Simulation summary

formula & symmetry & case & theory & remark & result & measured \\
\hline
Ag$_{2}$B & #71 & - & PET-MAD-S 1.6 (machine-learned potential) & - & Debye characteristic temperature from elastic data 220.3 K & - \\
CsNaIn2Br4 & P2/m & - & HSE & - & transverse elastic wave velocity in the polycrystal 1.196 km s⁻¹; Debye characteristic temperature from elastic data 118.0 K & - \\
K2PtCl6-type Rb$_{2}$TiCl$_{6}$ & - & - & r²SCAN+D3(BJ) & - & formation energy -2.18 eV/atom & formation enthalpy -1767 kJ/mol \\
ZrV$_{2}$N$_{3}$ & #123 & - & r²SCAN & - & DOS near E$_{F}$ (about ±0.4 eV) 0.564 states/eV per atom; spin polarization near E$_{F}$ 56.82 %; largest local spin magnetic moment μ$_{spin}$ 1.731 μB & - \\
HfZrSe3Te & P3m1 & - & MS0 & - & DOS near E$_{F}$ (about ±0.2 eV) 0.164 states/eV per atom & - \\
Ca$_{2}$AlNbO$_{6}$ & #225 & - & GGA-PBEsol & - & incompressibility 185 GPa & - \\
AgCNS & #58 & (001)-plane biaxial strain: +0.75% & r²SCAN+D3(BJ)+SOC & - & E(ε) − E(0) 0.271 meV per atom; average in-plane stress (tensile positive) 0.283 GPa & - \\
Ga$_{3}$P$_{2}$Sb & #44 & - & GGA-PBEsol & doubtful & mean electronic dielectric constant ε$_{∞}$ 13.37; directionally averaged long-wavelength refractive index 3.656 & - \\
Ti2GaSn & I-4m2 & - & r²SCAN & - & D$_{calc}$ 6.732 g/cc; average nearest-neighbor distance ⟨d$_{NN}$⟩ 2.784 Å; lattice parameter along the a axis 3.937 Å; cell length c 9.046 Å; average Ga-site bond length (12 nearest neighbors) 2.927 Å & - \\
Ti3NbMoAl & I4/mmm & - & HSE & - & calculated energy band gap 0.00 eV & - \\
Na$_{3}$F$_{2}$Cl & #164 & - & HSE06+BSE & - & n(589 nm) with excitonic effects 1.592 & - \\
Li$_{2}$SnGeS$_{4}$ & #121 & - & HSE & - & calculated smallest direct gap 2.448 eV & - \\